Crystal  Space group  Case  experimental value  Functional  Result
PtWSe₃ (platinum tungsten selenide)  P2₁/c  -  -  r2SCAN+rVV10  calculated density 9.51 g/cm^3; formation energy with respect to competing phases 77 meV atom⁻¹; E_coh 4.97 eV per atom
ScFeAl intermetallic  Imma  -  -  r2SCAN meta-GGA  calculated density 4.37 g/cm^3; formation energy with respect to competing phases 4 meV atom⁻¹; E_coh 4.46 eV per atom; electronic density of states at the Fermi level N(EF) 0.69 per eV per atom
BaNiN (barium nickel nitride)  P4₂/mmc  -  -  r2SCAN meta-GGA  calculated density 6.27 g/cm^3; formation energy with respect to competing phases 79 meV atom⁻¹; electronic density of states at the Fermi level N(EF) 0.43 per eV per atom
Fe₂OsAl intermetallic  P4/nmm  -  -  r2SCAN meta-GGA  calculated density 10.79 g/cm^3; formation energy with respect to competing phases 78 meV atom⁻¹; E_coh 5.42 eV per atom; electronic density of states at the Fermi level N(EF) 0.68 per eV per atom
InGaSb₄ (indium gallium antimonide)  R3m  -  -  r2SCAN+rVV10  calculated density 5.95 g/cm^3; formation energy with respect to competing phases 80 meV atom⁻¹; E_coh 2.87 eV per atom
Ca2 Ge1 P4 Pt1  P-1  -  -  r2SCAN meta-GGA  calculated density 4.62 g/cm^3; formation energy with respect to competing phases 70 meV atom⁻¹; E_coh 4.29 eV per atom; electronic density of states at the Fermi level N(EF) 0.02 per eV per atom
NbW₂Mn₄B₄ (niobium tungsten manganese boride)  I4/mmm  -  -  r2SCAN meta-GGA  calculated density 10.40 g/cm^3; formation energy with respect to competing phases 129 meV atom⁻¹; E_coh 5.77 eV per atom; electronic density of states at the Fermi level N(EF) 0.49 per eV per atom
Zr₂Te₅ (zirconium telluride)  Cmcm  -  -  r2SCAN+rVV10  calculated density 7.12 g/cm^3; formation energy with respect to competing phases 253 meV atom⁻¹; E_coh 4.17 eV per atom; electronic density of states at the Fermi level N(EF) 0.39 per eV per atom
Ge2N  P21  -  -  r2SCAN meta-GGA  calculated density 4.85 g/cm^3; formation energy with respect to competing phases 89 meV atom⁻¹; E_coh 4.19 eV per atom
Ni₂Pd₃Cu intermetallic  C2/m  -  -  r2SCAN meta-GGA  calculated density 10.55 g/cm^3; formation energy with respect to competing phases 44 meV atom⁻¹; E_coh 4.26 eV per atom; electronic density of states at the Fermi level N(EF) 0.74 per eV per atom
La1 S4 Sb1  P-1  ISPIN = 1  -  r2SCAN+rVV10  calculated density 4.48 g/cm^3; E_coh 4.33 eV per atom; electronic density of states at the Fermi level N(EF) 0.108 per eV per atom
Al1 Ba4 Li1 Mo2 O12  Fd-3m  -  -  r2SCAN meta-GGA  calculated density 6.22 g/cm^3; formation energy with respect to competing phases 12 meV atom⁻¹; E_coh 5.76 eV per atom
BaSiBi2  P21  -  -  r2SCAN meta-GGA  calculated density 6.89 g/cm^3; formation energy with respect to competing phases 88 meV atom⁻¹; E_coh 3.33 eV per atom; electronic density of states at the Fermi level N(EF) 0.30 per eV per atom
NiCoTe₃ (nickel cobalt telluride)  R-3m  -  -  r2SCAN+rVV10  calculated density 7.35 g/cm^3; formation energy with respect to competing phases 89 meV atom⁻¹; E_coh 3.61 eV per atom; electronic density of states at the Fermi level N(EF) 0.68 per eV per atom
InSnBSe5  P3  -  -  r2SCAN+rVV10  calculated density 5.58 g/cm^3; formation energy with respect to competing phases 39 meV atom⁻¹
NaCu2O2  C2/m  -  -  r2SCAN+U  calculated density 5.15 g/cm^3; formation energy with respect to competing phases 7 meV atom⁻¹
Bi4 Po1 Se1 Te4  P2/m  -  -  rev-vdW-DF2  calculated density 7.93 g/cm^3; formation energy with respect to competing phases 20 meV atom⁻¹
Zn3WO5  P3  -  -  r2SCAN meta-GGA  calculated density 7.51 g/cm^3; formation energy with respect to competing phases 107 meV atom⁻¹; E_coh 4.65 eV per atom
Cu2Mo2S5  P-3m1  -  -  r2SCAN+rVV10  calculated density 5.54 g/cm^3; formation energy with respect to competing phases 195 meV atom⁻¹; E_coh 4.50 eV per atom; electronic density of states at the Fermi level N(EF) 0.29 per eV per atom
V3Fe3Sn4  R3m  -  -  r2SCAN meta-GGA  calculated density 7.78 g/cm^3; formation energy with respect to competing phases 126 meV atom⁻¹; E_coh 4.08 eV per atom; electronic density of states at the Fermi level N(EF) 0.67 per eV per atom
Al₃NbO₆ (aluminum niobium oxide)  C2/m  ISPIN = 1  -  r2SCAN meta-GGA  calculated density 4.38 g/cm^3; E_coh 6.49 eV per atom
C1 O4 Zr1  Pnma  -  -  r2SCAN+rVV10  calculated density 3.65 g/cm^3; formation energy with respect to competing phases 72 meV atom⁻¹; E_coh 6.70 eV per atom
ThC  P3m1  -  ThC (cubic, Fm-3m): density 10.6 g/cm³ (298 K)  r2SCAN meta-GGA  calculated density 10.51 g/cm^3; formation energy with respect to competing phases 33 meV atom⁻¹; electronic density of states at the Fermi level N(EF) 0.33 per eV per atom
Lu₃Co₄Tl₃ intermetallic  Cmmm  -  -  r2SCAN meta-GGA  calculated density 11.68 g/cm^3; formation energy with respect to competing phases 43 meV atom⁻¹; E_coh 3.96 eV per atom; electronic density of states at the Fermi level N(EF) 0.64 per eV per atom